orthorhombic W2AlB2 (Pmmn, no. 59) by r2SCAN → formation energy from the elements -0.34 eV per atom
triclinic TlIn3(OH)8F4 (P-1, no. 2), (1-11) surface plane by HSE06, as a correction to r²SCAN+rVV10 → ionization energy of the lowest-energy surface (HSE06) 7.94 eV, EA (HSE06) 4.30 eV
ZrSi2-type TiGe2, (131) surface plane by PBEsol → E_surf 1.21 J m-2
MgThN2 (Imma) by r2SCAN → electronic dielectric permittivity εel (r2SCAN meta-GGA) 6.81
monoclinic Ti8MoC6Sb2 (Cm, no. 8) by PBEsol → crystal density 5.89 g cm⁻³, energy relative to competing phases 26 meV/atom, electronic density of states at the Fermi level N(EF) 0.52 per eV per atom
orthorhombic Ba4GeTe2 (Pbam, no. 55) by r²SCAN+rVV10 → net spin moment 0.00 μ_B/atom
cubic Ba2HfTiO6 (Fm-3m, no. 225) by HSE06 → calculated minimum vertical gap between the valence and conduction bands 3.99 eV
rhombohedral Ba3MgO4 (R-3c, no. 167) by r2SCAN → net spin moment 0.00 μ_B/atom
orthorhombic Ti3Sn9O16 (C222, no. 21) by r²SCAN+U → mean atomic volume 15.8 A^3/atom
monoclinic NiCo4Te10 (C2/m, no. 12) by r2SCAN → crystal density 7.69 g cm⁻³, cohesive energy of the solid 3.23 eV per atom, electronic density of states at the Fermi level N(EF) 0.464 per eV per atom
orthorhombic Sr3Cu2Ge3 (Cmcm, no. 63), (021) surface plane by r2SCAN → E_surf 0.84 J m-2
tetragonal Cs2AuIn6 (I4/mmm, no. 139) by r²SCAN+rVV10 → formation energy from the elements -0.24 eV per atom
orthorhombic Pd9Si2 (Pnma, no. 62) by r2SCAN → modulus of rigidity 40 GPa, Young's modulus 112 GPa
rhombohedral NaPtGa2 (R-3m, no. 166), (0001) surface plane by r2SCAN → work function φ 1.76 eV
Cu4NiGa3Te8 (P-4) by r2SCAN → bulk modulus B0 56 GPa
orthorhombic Bi2Pt2AuTe4 (Pbca, no. 61) by HSE06 → calculated band gap 0.00 eV
orthorhombic RbNaAl2Si2 (Pmma, no. 51) by r2SCAN → bulk modulus B0 22 GPa
orthorhombic CuSiB6 (Cmce, no. 64) by r2SCAN → formation energy from the elements 0.02 eV per atom
tetragonal Ba5Bi2O2 (P4/mmm, no. 123), (112) surface plane by r²SCAN+rVV10 → E_surf 0.59 J m-2
tetragonal ZnBe3O4 (I-42m, no. 121) by HSE06 → calculated band gap 6.34 eV
Pd3Hg (I4/mmm) by r2SCAN → crystal density 13.39 g cm⁻³, energy relative to competing phases -20 meV/atom, cohesive energy of the solid 3.36 eV per atom, electronic density of states at the Fermi level N(EF) 0.56 per eV per atom
hexagonal Ti3N (P6322, no. 182) by r2SCAN → bulk modulus B0 169 GPa
monoclinic Y5Ni10Al2 (Cm, no. 8), (010) surface plane, spin-restricted by r2SCAN → work function φ 3.60 eV
Hf2OsTl (P4/mmm), (102) surface by r2SCAN → E_surf 1.44 J m-2
cubic Hg3Ge20Si3 (Pm-3n, no. 223) by r2SCAN → bulk modulus B0 68 GPa
orthorhombic WO2 (Pnma) by r2SCAN → OER overpotential 1.75 V, ΔG_O* − ΔG_OH* 0.28 eV, ΔG(*OH) -1.24 eV, absolute deviation of the OH* → O* reaction free energy from 1.6 eV 1.32 eV
trigonal Mg2InSb2 (P-3m1, no. 164) by r2SCAN → net spin moment 0.00 μ_B/atom
U(HPO3)2 (P-3m1) by HSE06 → calculated minimum vertical gap between the valence and conduction bands 3.35 eV
monoclinic NaMgAlP2 (P21/c, no. 14) by r2SCAN → modulus of rigidity 31 GPa, Young's modulus 75 GPa
monoclinic Sr2BiTaO6 (P21/c, no. 14), (100) surface plane, against: Si by r²SCAN+rVV10 (remark: about 0.6 eV less on a face of like energy) → ionization potential (semilocal DFT) 4.44 eV, E_vac − E_CBM (semilocal DFT) 1.66 eV
Pb2O3 (R-3) by r²SCANh → calculated minimum vertical gap between the valence and conduction bands 3.28 eV, calculated SOC-corrected band gap 2.82 eV, crystal density 8.50 g cm⁻³, energy relative to competing phases 31 meV/atom; vs experiment: Pb2O3 (monoclinic, P21/c): density 10.05 g/cm³
tetragonal Ba4Al9 (I4/mmm, no. 139) by r2SCAN → crystal density 3.31 g cm⁻³, energy relative to competing phases 281 meV/atom, cohesive energy of the solid 3.13 eV per atom, electronic density of states at the Fermi level N(EF) 0.61 per eV per atom